Within r²SCAN+rVV10, the 180° domain wall on (31-40) in wurtzite ZnO (an IDB* with a kink every 3½ cells, whose step moves those kinks, at -3% biaxial strain across the polar axis) (remark: this method missed its lab check) is found to have an expansion across the wall of 9 pm. the 180° domain wall on (10-10) in wurtzite AlN (the zigzag inversion boundary IDB*, at -1% biaxial strain across the polar axis) was studied in r²SCAN+rVV10 (remark: this method missed its lab check), where its expansion across the wall equals 3 pm. Within r²SCAN+rVV10, the 180° domain wall on the (21-30) plane in wurtzite GaN (IDB*, kink density 1 per 2.5 cells, wall displacement via kink migration, ε_xx = ε_yy = -4% with z along the polar axis) (remark: this method missed its lab check) is found to have an expansion across the wall of 5 pm.